Hf6SnBi2 (space group P-62c)
functional: r2SCAN+SOC
remark: doubtful: it includes the strain energy of another functional's geometry
formation energy: -0.2 eV atom⁻¹

B7As3Sb4 (space group R3), -3.6% biaxial strain in the (0001) plane, other dimensions held
functional: GLLB-SC
hole effective mass mh* harmonically averaged over directions: 0.246 m_e

Ag4Au5Zn (space group P2/m)
functional: HSE
formation energy: -0.1 eV atom⁻¹

BaSrPb2Se4 (space group P2/m)
functional: r²SCAN
polycrystalline shear wave velocity: 2.036 km s⁻¹
elastic-constant Debye temperature TD: 212.9 K

Bi2Ir2O7 (space group Fd-3m), +1.5% biaxial strain in the (111) plane, other dimensions held
functional: r²SCAN
electronic density of states near the Fermi level (within about 0.4 eV): 0.349 states/eV per atom
E_strained − E_unstrained: 7.473 meV/atom
half-trace of the in-plane stress tensor (compression negative): 6.540 GPa

TiNiCu4Al2 (space group Pmmm), -2% (010) biaxial strain
functional: HSEsol
electronic density of states near the Fermi level (within about 0.2 eV): 0.417 states/eV per atom

InGaAlSb3 (space group P1), Cm atomic arrangement
functional: r²SCAN
remark: doubtful: it includes the strain energy of another functional's geometry
energy relative to the I4mm ordering: -0.888 meV/atom

In3Ga3AsN5 (space group Pm)
functional: HSE
formation energy: -0.1 eV atom⁻¹